Computed values

Crystal	Space group	Case	Theory	Remark	Result
GaP (gallium(III) phosphide)	-	Ta substitutional on Ga (Ta_Ga), charge +2, atom: P with 1 Ta at 2.39 Å and 3 Ga at 2.44 Å, 2.4 Å from the defect	r2SCAN ΔSCF	such values missed their lab check, which had only other elements; one k-point can split like atoms by about 0.3 eV	E_B(P 2p) − E_B(P 2p, perfect crystal) 0.66 eV; initial-state contribution to the P 2p core-level shift relative to the perfect crystal 0.69 eV; screening contribution to the P 2p binding-energy shift with respect to the pristine crystal -0.03 eV
InP (indium(III) phosphide)	-	Hf substitutional on In (Hf_In), charge +1, atom: P with 1 Hf at 2.50 Å and 3 In at 2.60 to 2.61 Å, 2.5 Å from the defect	HSE06 ΔSCF on r2SCAN geometries	such values missed their lab check, which had only other elements; one k-point can split like atoms by about 0.3 eV	E_B(P 2p) − E_B(P 2p, perfect crystal) 0.23 eV
wurtzite GaN	P63mc	Be on Ga's site next to P on N's site, charge -1, atom: P with 1 Be at 2.08 Å and 3 Ga at 2.20 to 2.21 Å, part of the defect	PBEsol ΔSCF on r2SCAN geometries	such values missed their lab check, which had only other elements	P 2p XPS chemical shift vs. P on the Ga site (q = +2) -6.51 eV